Computed values

formula & space group & functional & result & observed \\
\hline
rh-diindium trioxide & - & HSE06 & formation energy -1.6 eV per atom & formation enthalpy -925.92 kJ/mol (α, 298 K) \\
Mg16O32SnTi7 (001) & C2, monoclinic & r2SCAN & surface formation energy 1.3 J/m2 & - \\